First-principles data

formula  space group  system  theory  remark  result
β-silicon nitride  -  complex formed by a nitrogen monovacancy and a phosphorus dopant on a silicon site (VN–PSi), N site with 3 Si ligands, mean bond length 1.74 Å, net spin moment 1 μB when the charge is -1 and 0 μB when it is -2  HISS  one charge is never the lowest (negative U); this method missed its lab check  (−2/−1) CTL above the VBM 4.80 eV; (−2/−1) CTL below the CBM 1.82 eV
diamond cubic silicon  -  complex formed by tin on a lattice site and gold on a lattice site (SnSi–AuSi), total magnetization (μB): 2 for q = +1, 1 for q = 0  DD-r2SCAN  the spin is unsure  (0/+1) CTL above the VBM 0.33 eV; (0/+1) CTL below the CBM 0.82 eV
Si2N2O (disilicon dinitride oxide)  Cmc2_1  scandium dopant on a silicon site (ScSi), lowest formation energy configuration for each q  HSE06  not checked against measurements  (−1/0) CTL above the VBM 0.83 eV; linear pressure coefficient of ε(0/-1) − E_VBM 15 meV/GPa; d[EC − ε(0/-1)]/dP 43 meV/GPa
zinc-blende SiGe  F-43m  vacancy of Si next to interstitial H, an ordered alloy, net spin 2 μB at charge -1 and 1 μB at charge -2  HSE06  the spin is unsure  (−2/−1) CTL above the VBM 0.86 eV; (−2/−1) CTL below the CBM 0.24 eV
rhombohedral barium titanate  -  nickel dopant on a barium site (NiBa)  HSE06  less sure for a partly filled d or f shell; a charge may not be stable; the carriers may be the host's own; the host's gap is unsure; this method missed its lab check  (−2/−1) CTL above the VBM 3.88 eV; (−2/−1) CTL below the CBM 0.28 eV
rhombohedral yttrium oxyfluoride  R-3m  calcium dopant on an yttrium site (CaY)  HSE06  the host's gap may be too narrow; not checked against measurements  (−1/+1) CTL above the VBM 1.35 eV; (−1/+1) CTL below the CBM 5.29 eV
ZrSiO4 (zirconium silicate)  I4_1/amd  nitrogen dopant on an oxygen site (NO), total magnetization (μB): 0 for q = +1, 1 for q = 0  DD-r2SCAN  one charge is never the lowest (negative U); the same atoms are lower as another defect  (0/+1) CTL above the VBM 1.83 eV; (0/+1) CTL below the CBM 5.85 eV
cubic indium oxide  -  complex formed by a nitrogen dopant on an oxygen site and a hafnium dopant on an indium site (NO–HfIn), lowest formation energy configuration for each q  r²SCAN  the pair may not be bound; not checked against measurements  (0/+1) CTL above the VBM 0.82 eV; linear pressure coefficient of ε(+1/0) − E_VBM -6 meV/GPa; d[EC − ε(+1/0)]/dP 40 meV/GPa
ordered AlSb0.75As0.25  P-43m  tungsten at an interstitial site (W_i), alloy with ordered site occupancies  DD-RSH-CAM  a lower state may be missing; spin-orbit coupling matters here, and is left out; less sure for a partly filled d or f shell; this method missed its lab check  (+1/+2) CTL above the VBM 0.38 eV; (+1/+2) CTL below the CBM 1.09 eV; (0/+1) CTL above the VBM 0.78 eV; (0/+1) CTL below the CBM 0.69 eV
monoclinic ZrO2  P21/c  Cu on Zr's site, net spin 0 μB at charge -1 and 1 μB at charge -2  HISS  the spin is unsure; this method missed its lab check  (−2/−1) CTL above the VBM 1.67 eV; (−2/−1) CTL below the CBM 4.47 eV
hafnon (hafnium silicate)  -  silver at an interstitial site (Ag_i)  DD-RSH-CAM  a lower state may be missing; the carriers may be the host's own; less sure for a partly filled d or f shell; this method missed its lab check  (+1/+2) CTL above the VBM 2.18 eV; (+1/+2) CTL below the CBM 6.71 eV; (−1/+1) CTL above the VBM 6.71 eV; (−1/+1) CTL below the CBM 2.19 eV
rhombohedral lanthanum aluminate  -  manganese dopant on an aluminum site (MnAl), total magnetization (μB): 3 for q = +1, 4 for q = 0  HISS  this method missed its lab check  (0/+1) CTL above the VBM 2.73 eV; (0/+1) CTL below the CBM 3.43 eV
ordered Mg0.5Zn0.5Se  P-4m2  gold dopant on a zinc site (AuZn), alloy with ordered site occupancies  HSE06  spin-orbit coupling matters here, and is left out; less sure for a partly filled d or f shell; the host's gap may be too narrow  (0/+1) CTL above the VBM 0.29 eV; (0/+1) CTL below the CBM 2.65 eV; (−1/0) CTL above the VBM 1.03 eV; (−1/0) CTL below the CBM 1.91 eV
ordered Hf0.5Zr0.5O2  P-1  platinum dopant on a zirconium site (PtZr), alloy with ordered site occupancies  HSE06  spin-orbit coupling matters here, and is left out; less sure for a partly filled d or f shell; the carriers may be the host's own; a charge may not be stable; the host's gap may be too narrow  (+1/+2) CTL above the VBM 0.32 eV; (+1/+2) CTL below the CBM 5.13 eV
InAl3P4  P-43m  Re on In's site, an ordered alloy  DD-RSH-CAM  spin-orbit coupling matters here, and is left out; less sure for a partly filled d or f shell  (+1/+2) CTL above the VBM 0.38 eV; (+1/+2) CTL below the CBM 2.16 eV; (0/+1) CTL above the VBM 0.94 eV; (0/+1) CTL below the CBM 1.61 eV; (−1/0) CTL above the VBM 2.24 eV; (−1/0) CTL below the CBM 0.30 eV
corundum (Al2O3)  -  bismuth on the aluminum site, M_tot = 0 μ_B at q = 0, M_tot = 1 μ_B at q = -1  HSE06  -  (−1/0) CTL above the VBM 7.04 eV; (−1/0) CTL below the CBM 1.07 eV